α-cristobalite SiO2(101) with 4.9 single silanols per nm², band of the O-H stretch of weakly hydrogen-bonded OH bonded to Si (the 2nd highest in wavenumber of 3 such; one mode per cell) at the reacting site after the step O-H* + HfI4 → O-HfI3* + HI, 1.6 nm² cell; HSE06-D3(BJ) (remark: not checked against measurements; the product may have lower forms); IR band intensity per simulation cell (electric field along the surface normal): 130 km/mol
otherwise H-covered Si(001)-2×1, band of the twist of GeH2 bonded to two Ge (one mode per cell) at the reacting site after the step Ge2H6(g) → Ge2H5* + H* (at the two atoms of one dimer (bare Si and bare Ge)), 2.4 nm² cell; PBEsol (remark: not checked against measurements; the product may have lower forms; rough, from few k-points); sum of the two in-plane components of the infrared intensity per cell: 12 km/mol
amorphous InGaZnO4 with 6.9 OH per nm², band of the Ga-O stretch of O bonded to Al, Ga and In (mixed with the Al-O stretch of O bonded to Al, Ga and In; skeletal bend at In bonded to five O; one mode per cell) at the reacting site after the step O-H* + AlMe3 → O-AlMe2* + CH4, 1.2 nm² cell; rev-vdW-DF2 (remark: not checked against measurements; one small patch, and a learned potential made the glass; the product may have lower forms); IR band intensity per simulation cell (electric field along the surface normal): 40 km/mol
β-Si3N4(0001) with surface densities of 6.0 nm⁻² for NH2 and 6.0 nm⁻² for NH, band of the Si-N stretch of NH2 bonded to Hf and Si (the lower in wavenumber of 2 such; one mode per cell) at the reacting site after the step N-H* + N-HfCl3* → (N)2HfCl2* + HCl (earlier: HfCl4 binds at N-H and loses Cl as HCl), cell covering 1.5 square nanometres; r2SCAN+rVV10 (remark: not checked against measurements; the product may have lower forms; less sure, as it couples to atoms that were held); IR band intensity per simulation cell (electric field along the surface normal): 6.8 km/mol
HfO2 (amorphous, surface OH: 6.7 nm⁻²), band of the O-H stretch of OH bonded to Hf (one mode per cell) at the reacting site before the step O-H* + HfCl4 → O-HfCl3* + HCl, cell covering 1.2 square nanometres; PBEsol (remark: not checked against measurements; one small patch, and a learned potential made the glass); IR band intensity per simulation cell (electric field along the surface normal): 12 km/mol
bare Ru(0001), band of the symmetric C-H stretch of CH3 bonded to three Ru (2 modes per cell) at the reacting site before the step AlMe2* → AlMe* + Me* (earlier: AlMe3 monomer dissociates at its bond to Me), 1.0 nm² cell; r2SCAN+rVV10 (remark: not checked against measurements; one Me had left the Al atom beforehand, which the equation doesn't show; other bonds also changed, which the equation doesn't show); IR band intensity per simulation cell (electric field along the surface normal): 0.4 km/mol
surface-hydroxylated α-Al2O3(0001) with bridge-bonded OH at an areal density of 15.3 nm⁻², band of the antisymmetric Mo-F stretch of F bonded to Mo (mixed with the Mo-O stretch of OH bonded to Mo; the higher in wavenumber of 2 such; one mode per cell) at the reacting site after the step O-MoF5* + H2O → O-MoF4(OH)* + HF (earlier: MoF6 binds at O-H and loses F as HF), cell covering 1.4 square nanometres; PBEsol (remark: not checked against measurements; the product may have lower forms; less sure, as it couples to atoms that were held; rough, from few k-points); sum of the two in-plane components of the infrared intensity per cell: 250 km/mol
bare Mo(110), band of the skeletal bend at C bonded to three C and Ru (the 2nd highest in wavenumber of 3 such; 2 modes per cell) at the reacting site after the step Ru(dmbd)(CO)3 → Ru(dmbd)(CO)2* + CO* (dmbd = 2,3-dimethylbutadiene), 1.1 nm² cell; PBEsol (remark: not checked against measurements; the product may have lower forms); IR band intensity per simulation cell (electric field along the surface normal): 1.1 km/mol